First-principles data

Compound, Symmetry, System, Functional, Remark, Theoretical bandgap energy [eV], expt.
ordered Sn0.25Ge0.75Se0.25S0.25Te0.5, "Pm, No. 6", -, M06-2X, "doubtful: the k-points may have missed a band edge, or a crossing of bands", 2.23, -
Zn2Au4YMg, "R-3m, No. 166", "(11-20) facet, d_slab = 4.5 Å", HSE06 hybrid DFT, -, 0.00, -
Pd6Mg2B, "Fm-3m, No. 225", -, DFT (PBEsol), -, 0.00, -
RhMnCaP2, "I-4m2, No. 119", -, MS-B86bl, -, 0.00, -
NiTi3, -, "film with its surfaces parallel to the (001) planes, ~8 Å thick", v2-sregTM, -, 0.00, -
PdS, "P4_2/mmc, No. 131", "(101) facet, d_slab = 15.1 Å", HISS, -, 1.57, bulk PdS (P42/m): band gap = 1.6 eV
LaNiCuSi2, P4/nmm, "(100) surface, 6.1 Å film", r2SCAN meta-GGA, -, 0.00, -
AlRu4Nb3, "P4/mmm, No. 123", "(110) facet, d_slab = 10.8 Å", HSE06 hybrid DFT, -, 0.00, -
PbCdNaKS4, "C2, No. 5", -, TPSSh, -, 2.14, -
GaAg6Au5, -, "film with its surfaces parallel to the (001) planes, ~12 Å thick ({110} of the parent tetragonal lattice), outermost Ag replaced by Cd", BEEF-vdW, -, 0.00, -
Ga3InCu, "P2_1/m, No. 11", "(100) facet, d_slab = 11.9 Å", MS1, -, 0.00, -
ZnAuNi2, "Pmmn, No. 59", "(100) facet, d_slab = 8.5 Å", HSE06 hybrid DFT, -, 0.00, -
BiInAu, "P3m1, No. 156", "(11-20) facet, d_slab = 4.7 Å", HSE06 hybrid DFT, -, 0.00, -
β-Cu4Ti, -, -, HSE06 hybrid DFT, -, 0.00, -
SnCr4, "I4/m, No. 87", -, DFT (PBEsol), -, 0.00, -
BaY2O2, I4/mmm, "(101) surface, 7.7 Å film", HSE06 hybrid DFT, -, 0.00, -